Crystal, Symmetry, Theory, Magnetic moment [μB/atom]
AgSnF6, P-1, GGA-PBE, 0.0